VTiGe$_{4}$(110) surface in F222, 8.6 Å slab
functional: DFT-PBEsol
net spin moment: 0.17 μ_B/atom